Simulation summary

Q: What does r2SCAN give for the (0001) facet of SrAl₂Sb₂O₇ (R32, no. 155)?
A: The ionization potential is 5.00 eV.